Calculations on Ba3Sn2As4 (P2_1/c) with LDA yield a shortest Sn–neighbor distance in the first coordination shell of 2.582 Å and a d_max from Sn to its first coordination shell of 2.792 Å.
With HSE06, we obtain for a sheet of In2TeSe (-2% uniaxial strain in its plane, at right angles to a shortest lattice vector) a theoretical direct gap E_g,dir of 1.819 eV.
With Stillinger-Weber (force field), we obtain for ordered CdS0.6Se0.4 (R3m) ((0001) biaxial strain, ε = +2%) (remark: without LO-TO splitting) an ω_max(Γ) of 361 1/cm.
With PBE+D3(BJ), we obtain for SnCuO2 (P4mm) (remark: doubtful) an electronic density of states near the Fermi level (within about 0.2 eV) of 0.387 states/eV per atom.
Calculations on HfSSe (P2_1/m) with PBE+D3(BJ) yield an atomic volume of 23.0 A^3/atom.
Calculations on PtCuAl2 (P2/m) ((001) biaxial strain, ε = +3%) with EAM (force field) (remark: doubtful: it relaxed to a cell whose proportions differ from the given one's by over 8%) yield an atomic volume of 14.8 A^3/atom.
With LDA, we obtain for Li7Mn4CoO12 (C2) (+2% biaxial (001) strain at constant perpendicular cell length) (remark: not the ground state) a net spin moment of 0.57 μB/atom.
With PBE+D3, we obtain for Ga2AlAs2P (I-4m2) an elastic stiffness constant C13 of 50.44 GPa, an elastic stiffness constant C33 of 111.4 GPa, an elastic stiffness constant C44 of 55.91 GPa, a Voigt-Reuss-Hill Poisson ratio ν_VRH of 0.242, a Vickers hardness (empirical model) of 6.662 GPa and a v_L (polycrystal) of 5.500 km/s.
Calculations on In6AsSb5 (Pm) with PBEsol yield an E_f of -0.09 eV per atom.
With PBE, we obtain for GeBi2Se2Te2 (Imm2) a density of 6.586 g/cm³, an average nearest-neighbor distance of 2.777 Å, an a of 5.935 Å, a b-axis lattice constant of 6.198 Å, a c of 12.39 Å and an average Bi-site bond length (6 nearest neighbors) of 3.084 Å.
Calculations on Fe3Ni5 (Pmm2) ((001) biaxial strain, ε = +0.5%) with LDA yield a net spin moment of 1.36 μB/atom.
Calculations on NbZr3O8 (R-3m) with SevenNet-0 (machine-learned potential) yield an atomic volume of 11.2 A^3/atom.